First-principles data

We ran DFT-HSE06 on O on C's site with added H near the interface of nitrided SiO2 on the polar faces of 4H-SiC (3.3 Å into the 4H-SiC from interface 1, the Si face, (0001), of 4H-SiC against nitrided SiO2) (remark: one site in one model; this method missed its lab check) and found that its ε(+3/+1) − E_VBM, 4H-SiC is 0.20 eV, its ε(+1/0) − E_VBM, 4H-SiC is 2.87 eV and its ε(0/-1) − E_VBM, 4H-SiC is 3.00 eV.